Simulation summary

Within a mean-field microkinetic model on rev-vdW-DF2 (worse than guessing on published processes), the NiCl2/NH3 thermal ALD process for Ni on Ni(111) (doses: 10 Pa for 2 s then 100 Pa for 10 s, with 5 s purges) (remark: this model missed its lab check; growth may be false or begin too cold, as the functionals may put it too far downhill; saturation is unsure, as dense layers rebuild the surface; no growth of Ni, with solid Ni3N (which is unstable to its elements at 300 °C, and so stands for an impure film) favoured; growth may be false, as a reactant would probably just condense) is found to have a net Ni GPC at 200 °C of 0.028 atoms/nm².